Computed values

At the r2SCAN+rVV10 level, ordered RuBr0.5Cl2.5 (Pmmn) shows a shortest Ru–Cl distance of 2.35 Å and a shortest Ru–Br distance of 2.48 Å.
According to DFT (r2SCAN), IrTlIO6 (P312) has a shortest I–O distance of 1.94 Å, a shortest Ir–O distance of 1.99 Å and a shortest Tl–O distance of 2.82 Å.
According to DFT (r2SCAN), AlZn3Pt12 (P4/mmm) has a shortest Pt–Al distance of 2.74 Å, a nearest-neighbour Pt–Pt distance of 2.74 Å and a shortest Pt–Zn distance of 2.75 Å.
At the DFT (r2SCAN) level, ivsite (Na3HS2O8) shows a shortest H–O distance of 1.07 Å, a shortest S–O distance of 1.45 Å and a shortest Na–O distance of 2.21 Å.
According to DFT (r2SCAN), Rh6SrGeSb3 (P-6m2) has a shortest Rh–Ge distance of 2.55 Å, a shortest Rh–Sb distance of 2.61 Å and a shortest Sr–Sb distance of 3.19 Å.
At the DFT (r2SCAN) level, PtKIO6 (P312) shows a shortest I–O distance of 1.91 Å, a shortest Pt–O distance of 2.01 Å and a shortest K–O distance of 2.72 Å.
At the r2SCAN+rVV10 level, PaCa2NaSe4 (P2/m) shows a shortest Pa–Se distance of 2.91 Å, a shortest Ca–Se distance of 2.93 Å and a shortest Na–Se distance of 2.95 Å.
At the DFT (r2SCAN) level, CaRaGe (P4/nmm) shows a shortest Ca–Ge distance of 3.09 Å and a shortest Ra–Ge distance of 3.46 Å.
At the r2SCAN+rVV10 level, C15H15N3O2S (P-1) shows a shortest H–O distance of 0.99 Å, a shortest H–N distance of 1.01 Å, a shortest C–H distance of 1.08 Å, a shortest C–N distance of 1.30 Å, a shortest C–O distance of 1.35 Å and a nearest-neighbour C–C distance of 1.38 Å.
At the r2SCAN+U level, Ni5FeO10B2 (Pmc2_1) shows a shortest B–O distance of 1.37 Å, a shortest Ni–O distance of 1.93 Å and a shortest Fe–O distance of 1.95 Å.
According to r2SCAN+rVV10, Rb4NaI5 (R-3m) has a shortest Na–I distance of 3.33 Å and a shortest Rb–I distance of 3.62 Å.
According to DFT (r2SCAN), CuCaSb (P6_3/mmc) has a shortest Cu–Sb distance of 2.56 Å and a shortest Ca–Cu distance of 3.28 Å.